Simulation summary

r2SCAN predicts that α-Ga2O3 (R-3c) with W on 1.56% of the Ga sites (6.5×10²⁰ cm⁻³) (periodic array of neutral dopants, at the undoped r2SCAN lattice, no spin-orbit coupling) (remark: not checked against measurements) has a mean energy of the minority-spin W d level in the conduction band relative to the VBM of 6.06 eV, a lower edge of the minority-spin W d resonance in the conduction band relative to the valence band maximum of 5.91 eV, a top of the spin-minority W d states lying in the conduction band relative to the valence band maximum of 6.22 eV, an electron filling of the minority-spin tungsten d level within the conduction band of 0.0 % and a localisation on W of the minority-spin W d level resonant in the conduction band of 60 %.